Calculated properties

| formula | symmetry | system | functional | remark | result |
|---|---|---|---|---|---|
| SnPbTe2 | R3m | - | PBEsol | - | calculated energy gap between occupied and unoccupied states 0.026 eV; calculated largest E_g near the Fermi energy 0.437 eV |
| Cu2NbZr3 | P4/mmm | Nb-site Ta, 1/4 substitution | optB88-vdW | doubtful: the result may owe much to the strain of another method's geometry | DOS near E_F (about ±0.4 eV) 1.133 states/eV per atom |
| ordered In0.75Ga0.25As | P3m1 | (11-20) surface plane, 4.2-Å-thick slab | PET-OMat-S+D3(BJ) (machine-learned potential) | - | E_surf 0.5 J/m2 |
| Ca4TeSF4 | Cmmm | - | rSCAN | doubtful: it includes the strain energy of another functional's geometry | ΔH_mix relative to Ca2TeF2 (I4/mmm) and Ca2SF2 (I4/mmm) 23.70 meV/atom |
| Sn2BaGe2 | I4/mmm | neutral interstitial C atom, supercell of 25 atoms | rev-vdW-DF2 | doubtful | DOS near E_F (about ±0.4 eV) 0.376 states/eV per atom |
| HgCu2GeS2Se2 | Fmm2 | - | LDA | doubtful: it includes the strain energy of another functional's geometry | formation enthalpy -0.3 eV atom⁻¹ |
| Co3Si | P63/mmc | Si-site Ir, 1/6 substitution | HSE06 | - | substitutional energy 2.9 eV |
| 3R-CuLaO2 | - | La-site Lu, 1/8 substitution | SCAN+rVV10 | doubtful: it includes the strain energy of another functional's geometry | substitutional energy 0.2 eV |
| Ni3Ta | Pm-3n | Ni-site Cu, 1/24 substitution | r2SCAN | - | lattice parameter a 4.613 Å; mean dopant-site bond length (CN = 14) 2.682 Å; ΔV_atom/V_atom 0.251 % |
| Fe4ScP2 | P42/mnm | (001) surface plane, 7.0-Å-thick slab | HSE06 | - | net magnetic moment μ 1.6 μ_B/atom |
| CuMn2As2O8 | P-1 | neutral O-site vacancy (site 2 of 4), supercell of 26 atoms | r2SCAN | doubtful: the moment doesn't fit the electron count, so bands are partly filled on this k-mesh | net spin magnetisation per cell 21.06 μ_B; maximum site-projected spin moment 4.302 μ_B |
| Au4Ti | I4/m | (100) surface plane, 9.7-Å-thick slab | r2SCAN | - | work function Φ 5.0 eV |
| Hg4S2SeTe | Amm2 | - | Stillinger-Weber (force field) | - | Hill shear modulus 18.96 GPa; modulus of elasticity (Hill average) 51.07 GPa; maximum zone-centre vibrational frequency of the computational cell 334.4 1/cm; Poisson's ratio ν_H in the Hill approximation 0.347; longitudinal sound speed in the polycrystalline material 3.177 km s⁻¹; v_t (polycrystal) 1.538 km s⁻¹ |
| CuRh3 | P-6m2 | (11-20) surface plane, 4.0-Å-thick slab | r²SCAN+SOC | doubtful: it includes the strain energy of another functional's geometry | E_surf 2.3 J/m2 |
| Nb12Ti2Ta | I4/m | - | r²SCAN+SOC | - | volume 18 Å^3/atom |
| PbAgCs2Br3Cl3 | Fmm2 | - | HSE06 | - | calculated energy gap 0.0 eV |
| ScHf5N5 | P-1 | neutral N interstitial, 33-atom cell | r2SCAN | - | DOS near E_F (about ±0.4 eV) 0.281 states/eV per atom |
| Hg3STe2 | Cmc21 | (100) surface plane, 20.0-Å-thick slab | HSE03 | - | IP 5.3 eV |
| ZnPt6La2 | P-3m1 | (0001) surface plane, 18.2-Å-thick slab | vdW-DF-cx | - | work function Φ 4.9 eV |
| PdNiTi2Hf2 | Pmn21 | - | r2SCAN | - | mean bond length at the Pd site for 9-fold coordination 2.780 Å |
| Y4RuIr | C2/c | - | r²SCAN+SOC | - | DOS near E_F (about ±0.4 eV) 0.749 states/eV per atom |
| RbKMgCl4 | I4mm | Bi substituting for Mg, 1 in 5 | HSE06 | - | mean dopant-site bond length (CN = 6) 2.903 Å; ΔV_atom/V_atom 6.223 % |
| Cd2PbCs2Se4 | C2/m | - | PBEsol | - | formation enthalpy -0.8 eV atom⁻¹ |
| GaAuNi2 | - | (100)-oriented film, ~9 Å thick, indexed on the ordered crystal's axes, outermost Ni replaced by Co | r2SCAN | - | net magnetic moment μ 0.4 μ_B/atom |